Ge7Si [Pm], neutral Si vacancy, 32-atom cell, Si-rich | DFT-LDA (remark: doubtful: it includes the strain energy of another functional's geometry) | defect formation energy 2.49 eV
Co7Ga [Fm-3m], Si(Ga), on 1 of 4 sublattice sites | r2SCAN+rVV10 | electronic density of states near the Fermi level (within about 0.4 eV) 0.749 states/eV per atom | spin polarization around the Fermi energy -61.61 % | maximum spin magnetic moment on a single atom 1.895 Bohr magnetons
Mg6CrNiO8 [P4/mmm], neutral V(O) (next to 2 Cr and 4 Mg), 32-atom host supercell | HSE12 | total spin magnetic moment of the cell 11.33 Bohr magnetons | maximum spin magnetic moment on a single atom 3.266 Bohr magnetons
Ge7Si4C3 [Cm] | DFT (PBEsol) (remark: doubtful: it relaxed to a cell whose proportions differ from the given one's by over 8%) | electronic density of states near the Fermi level (within about 0.4 eV) 0.128 states/eV per atom
Hf3ZrRu4Co16 [P-43m] | PET-OMat-S (machine-learned potential) | cell volume per atom 12.9 A^3/atom
Hf4PtCu [P2/m] | DFT (PBEsol) | electronic density of states near the Fermi level (within about 0.4 eV) 0.638 states/eV per atom
SrLaCo (001) surface [Cmcm], slab thickness = 9.8 Å | r2SCAN meta-GGA | work function Φ 2.19 eV
Sn2Si2Ge3 [Cm] | DFT (PBEsol) | lattice parameter along the a axis 7.177 Å | unit-cell parameter b 4.143 Å | cell parameter along the c axis 23.81 Å
rhombohedral La2CoMnO6, In(Mn), on 1 of 4 sublattice sites | r2SCAN meta-GGA | lattice parameter along the a axis 5.571 Å | cell parameter along the c axis 13.39 Å | average distance from the dopant site to its 6 nearest neighbors 2.112 Å | change in cell volume per atom 3.445 %
Ta3Si5C8 [P3m1] | AM05 | electronic density of states near the Fermi level (within about 0.4 eV) 0.310 states/eV per atom
In4N3As (11-20) surface [P3m1], slab thickness = 9.2 Å | DFT (PBEsol) | specific surface energy 0.71 J m-2
RbKH2I4 [I422] | r2SCAN meta-GGA | reciprocal of the direction-averaged inverse hole effective mass 0.839 m_0 | Hill-averaged shear modulus GH 5.58 GPa | polycrystalline Young's modulus (Hill) 14.19 GPa | formation energy referenced to the I4/mcm phases of KHI2 and RbHI2 2.254 meV atom⁻¹ | VRH Poisson's ratio 0.271 | polycrystalline longitudinal sound velocity 2.223 km s⁻¹
As2O3 [C2], 2D sheet, 1L | HSE12s | CBM depth below vacuum 1.42 eV
FeIrPt6 (100) surface [I4/mmm], slab thickness = 5.8 Å | HSE06 hybrid DFT (remark: doubtful: it includes the strain energy of another functional's geometry) | specific surface energy 2.37 J m-2
TaPt3Se8 [P-3m1], S(Se) (site 2 of 4), on 1 of 24 sublattice sites | optB88-vdW (remark: doubtful: it includes the strain energy of another functional's geometry) | substitution energy E_sub -0.33 eV
LaRhGa [P-62m] | DFT (PBEsol) | heat of formation -0.79 eV/atom
HfZr2Ta3N6 [P3m1], Ru(Ta) (site 1 of 3), on 1 of 12 sublattice sites | DFT (PBEsol) | electronic density of states near the Fermi level (within about 0.4 eV) 0.305 states/eV per atom
RbGaSbH (11-20) surface [P3m1], slab thickness = 6.5 Å | HSE06 hybrid DFT | specific surface energy 0.36 J m-2
orthorhombic perovskite ZnGeO3, S(O) (4-fold site), on 1 of 24 sublattice sites | HSE06 hybrid DFT | substitution energy E_sub 3.87 eV
FrAuSe [Cmcm], (100) surface, 14.6 Å film | HSE06 hybrid DFT | mean nearest-neighbour distance 2.852 Å | vertical distance between the film's topmost and bottommost nuclei 11.19 Å | shortest interatomic distance 2.434 Å
Ba2LaRuO6 [P-1], Sr(La), on 1 of 4 sublattice sites | PET-OMat-S+D3(BJ) (machine-learned potential) (remark: not the ground state) | substitution energy E_sub 2.38 eV
Ba2Mg6In (100) surface [C2/m], slab thickness = 10.6 Å | HSE06 hybrid DFT (remark: doubtful: it includes the strain energy of another functional's geometry) | specific surface energy 0.48 J m-2
Rb5ClI4 [Immm], (001) surface, 12.7 Å film | r2SCAN meta-GGA | CBM depth below vacuum 1.25 eV
NbVO5 [Pnma], H substituting for O (site 3 of 4), 1 in 20 | DFT (PBEsol) | computed largest spacing between adjacent energy levels near the Fermi level 1.981 eV | computed occupied-unoccupied gap 0.000 eV
Ta2NbW13 [Amm2] | MACE-MPA-0 (machine-learned potential) | bulk elastic modulus 347 GPa
Hf2ZnSi, (010)-oriented slab, ~9 Å thick, indexed on the ordered crystal's axes, outermost Zn replaced by Hg | DFT (PBEsol) | work function Φ 4.28 eV
BaSr2Mn2Si4O14 [C2], neutral Mn vacancy (10-fold site), 46-atom cell | mBEEF | computed largest spacing between adjacent energy levels near the Fermi level 1.110 eV | computed occupied-unoccupied gap 1.110 eV
Zr8CN2 [C2/m] | SOGGA (remark: doubtful: it includes the strain energy of another functional's geometry) | heat of formation -0.86 eV/atom
TiSn2TaS8, neutral V(S) (next to 2 Sn and 1 Ti) in a sheet, 36-atom host supercell | TASK | work function Φ 5.59 eV
ZrTi3Se8 [R-3m], 2D sheet, 2 layers thick | HSE06+D3(BJ) | ionization potential 5.50 eV
Zr3Pt3ZnAl2 [Amm2], (010) surface, 12.2 Å film | r2SCAN meta-GGA | work function Φ 3.98 eV
NiAg7Al8 [Pm-3m] | HSE06 hybrid DFT | heat of formation -0.02 eV/atom